Simulation summary

NbSiC2 (Cm) by GGA-PBE (remark: doubtful: the cell and its end members may not have kept one structure) -> energy of mixing from SiC and NbC in the P63mc structure 388.0 meV/atom